First-principles data

r²SCAN predicts that Y2NiPd3Ga4 (P-4m2) has an energy of formation of -0.76 eV per atom.

r²SCAN predicts that Ca3Ru (Pnma) has an interband ε2 (0.5 eV) of 48, an interband ε2 (0.75 eV) of 41, an interband ε2 (1 eV) of 30, an interband ε2 (1.25 eV) of 24, an interband ε2 (1.5 eV) of 20 and an interband ε2 (2 eV) of 17.

r2SCAN+rVV10 gives HgAl2Br8 (C2/m) an electron density of states mass of 1.0 m_e, an effective density of conduction states at 300 K of 2.6e+19 per cm³, a distance to the next conduction band of 2.34 eV, a hole mass of 3.1 m_e, a hole density of states mass of 3.0 m_e and an effective density of valence states at 300 K of 1.3e+20 per cm³.

r²SCAN predicts that HgVS2 (Pmc21) has a largest spin moment within a sphere of 0.91 μB and a best other order less best altermagnet of -40 meV per magnetic atom.

HSE06 gives K3NpPu3Se8 (R-3m) a calculated band gap of 1.77 eV.

r²SCAN gives MnPd4Pt (Cmmm) an interband ε2 (3 eV) of 13 and an interband ε2 (5 eV) of 5.1.

r²SCAN predicts that SrGa6 (P4/mmm) has a mean Bader charge (Sr) of 1.33 e and a mean Bader charge (Ga) of -0.22 e.

r²SCAN gives Ag5SbO5 (C2/m) an electron density of states mass of 0.92 m_e, an effective density of conduction states at 300 K of 2.2e+19 per cm³, a distance to the next conduction band of 2.54 eV, a hole mass of 5.2 m_e, a hole density of states mass of 12 m_e and an effective density of valence states at 300 K of 1.1e+21 per cm³.

r²SCAN gives YCoRuB2 (I-4m2) a shear modulus of 85.8 GPa, a Young's modulus of 212 GPa, a Poisson ratio of 0.24, a density of 6.84 g/cm³, a hydrostatic bulk modulus of 129 GPa and a universal anisotropy index of 0.92.

r²SCAN predicts that Zr5BSb3 (P63/mcm) has a states at the Fermi level of 0.31 per eV per atom.

r²SCAN predicts that Mg3Ga2Al (Ibam) (remark: metallic, and in good metals electrons carry most of the heat) has a bulk over shear modulus of 1.80, a longitudinal sound speed of 5.35 km/s, a transverse sound speed of 3.02 km/s, a mean sound speed of 3.36 km/s, a Debye temperature of 371 K and a minimum lattice thermal conductivity of 0.87 W/(m K).

r²SCAN gives ZnHfN2 (I41/amd) a mean Bader charge (Zn) of 1.13 e, a mean Bader charge (Hf) of 2.46 e and a mean Bader charge (N) of -1.79 e.

r²SCAN predicts that Sc3TiNi8 (R3m) has a mean Bader basin volume (Sc) of 10.5 Å³, a mean Bader basin volume (Ti) of 11.0 Å³ and a mean Bader basin volume (Ni) of 14.3 Å³.

r²SCAN gives Pd8AuAl2 (Immm) a volume of 15.2 Å³ per atom.

r2SCAN+rVV10 gives Y3As2 (P-3m1) a resistivity times mean free path along worst axis of 127 ×10⁻¹⁶ Ω m².

r²SCAN gives FeCu6Zn5 (Cmmm) a resistivity times mean free path along worst axis of 11.8 ×10⁻¹⁶ Ω m² and a spin polarisation of current of 62 %.